- aqueous cleavage of the Si-O bond of SiF2-O in the ring SiF2O(SiH2O)2 (a cluster model of strained SiO2) by water, 3 additional explicit water molecules, pure water, associative mechanism: ωB97M-V/SMD//B3LYP-D4 (remark: this method missed its lab check) Gibbs energy of the product complex relative to the separated reactants (25 °C) 2.6 kJ/mol
- breaking of the Si-O bond in a cluster model of SiO₂, SiF₃-OSi(OH)₃, on reaction with H₂SO₄ in the aqueous phase, 3 additional explicit water molecules, 1 M preassociated etchant, associative pathway: ωB97M-V/SMD//B3LYP-D4 (remark: this method missed its lab check) Gibbs energy of the product complex relative to the separated reactants (25 °C) 35.3 kJ/mol
- the aqueous oxidation of the Ge-Si bond of Ge(SiH3)(OH)2-SiH3 (a cluster model of SiGe) by H2O2, 3 further explicit waters, etchant at 1 mol/L, multistep oxidation: ωB97M-V/SMD//B3LYP-D4 (remark: this method missed its lab check) Gibbs energy of the product complex relative to the separated reactants (25 °C) -441.3 kJ/mol
- combined attack of HF and H₃O⁺ on a Ti(OH)₃-OTi(OH)₃ cluster representing TiO₂ with Ti–O bond rupture in aqueous medium, explicit solvation by 3 extra waters, 1 molar etchant in preassociated form, bond from metal to entering group formed first: PBE0-D3(BJ)/SMD//B3LYP-D4 (remark: this method missed its lab check; includes the metal's uptake of water; the metal may hold too few waters; forms with a further bridge, which can be much lower, were left out) Gibbs energy of the product complex relative to the separated reactants (25 °C) -17.6 kJ/mol
- Si-Si bond cleavage in Si(SiH₃)₂(OH)-SiH₃ (a cluster model of silicon) by F⁻ in aqueous solution, no further explicit waters, etchant at 1 mol/L, associative path: r2SCAN-D4/SMD//B3LYP-D4 (remark: this method missed its lab check; with so few waters the separated reactants lie too high, so the etchant seems too reactive) Gibbs energy of the product complex relative to the separated reactants (25 °C) -112.3 kJ/mol
- rupture of the Al–O linkage of Al(OH)₂(H₂O)–OSi(OH)₃ (a molecular model of aluminum silicate) on reaction with HF in water, 3 extra explicit H2O, [etchant] = 1 M, incoming ligand coordinates to the metal first: PBE0-D3(BJ)/SMD//B3LYP-D4 (remark: this method missed its lab check; includes the metal's uptake of water; the metal may hold too few waters; forms with a further bridge, which can be much lower, were left out) Gibbs energy of the product complex relative to the separated reactants (25 °C) -33.8 kJ/mol
- breaking of the Ge-O bond in a cluster model of GeO₂, GeCl₃-OGeH₃, on reaction with HF in the aqueous phase, plus 3 explicit H2O, etchant conc. 1 M, proceeding associatively: r2SCAN-D4/SMD//B3LYP-D4 (remark: this method missed its lab check) Gibbs energy of the product complex relative to the separated reactants (25 °C) 9.7 kJ/mol
- combined attack of HF and H₃O⁺ on a WO₂(OH)-OWO₂OH cluster representing WO₃ with W–O bond rupture in aqueous medium, explicit solvation by 3 extra waters, 1 molar etchant in preassociated form, bond from metal to entering group formed first: r2SCAN-D4/SMD//B3LYP-D4 (remark: this method missed its lab check; includes the metal's uptake of water; the metal may hold too few waters; forms with a further bridge, which can be much lower, were left out) Gibbs energy of the product complex relative to the separated reactants (25 °C) -26.7 kJ/mol
- HF₂⁻-induced splitting of the B–O bond in the borosilicate glass model B(OH)₂-OSi(OH)₃ under aqueous conditions, plus 3 explicit H2O, etchant conc. 1 M, proceeding associatively: DLPNO-CCSD(T)/CBS//B3LYP-D4 plus ωB97M-V/SMD solvation (remark: this method missed its lab check) Gibbs energy of the product complex relative to the separated reactants (25 °C) 9.0 kJ/mol
- aqueous cleavage of the Si-O bond of Si(OSiH3)(OH)2-OSiH3 (a cluster model of SiO2) by water (helped by NH4⁺), plus 3 explicit H2O, etchant conc. 1 M, proceeding associatively: r2SCAN-D4/SMD//B3LYP-D4 (remark: this method missed its lab check) Gibbs energy of the product complex relative to the separated reactants (25 °C) 28.7 kJ/mol
- Ge–O cleavage reaction of Ge(OH)₃-OH with HF₂⁻ (solvent: water), plus 3 explicit H2O, etchant conc. 1 M, proceeding associatively: ωB97M-V/SMD//B3LYP-D4 (remark: this method missed its lab check) Gibbs energy of the product complex relative to the separated reactants (25 °C) -16.3 kJ/mol
- combined attack of HF and H₃O⁺ on a Ge(OH)₃-OGeH₃ cluster representing GeO₂ with Ge–O bond rupture in aqueous medium, 3 additional explicit water molecules, 1 M preassociated etchant, associative pathway: PBE0-D3(BJ)/SMD//B3LYP-D4 (remark: this method missed its lab check) Gibbs energy of the product complex relative to the separated reactants (25 °C) 7.5 kJ/mol